DFT results

- perovskite AlTi$_3$N: r²SCAN volume per atom 13.9 Å³ per atom
- orthorhombic Ga$_7$InHg$_4$O$_{16}$ in Pmc2$_1$: r2SCAN+rVV10 volume per atom 12.0 Å³ per atom
- tetragonal BeSr$_2$Si$_2$O$_7$ in P$\bar{4}$2$_1$m: r²SCAN volume per atom 12.5 Å³ per atom
- trigonal TaMg$_2$N$_2$ in P$\bar{3}$m1: vdW-DF-cx volume per atom 12.5 Å³ per atom
- Hf6AgAu in P4/mmm: r²SCAN volume per atom 20.8 Å³ per atom
- tetragonal Rh$_2$Ti$_2$Y in I4/mmm: GGA-PBEsol volume per atom 16.6 Å³ per atom
- trigonal Ta$_6$CN$_2$ in P312: rev-vdW-DF2 volume per atom 13.4 Å³ per atom
- Ca8TeS7 in Fm-3m: r²SCAN volume per atom 24.3 Å³ per atom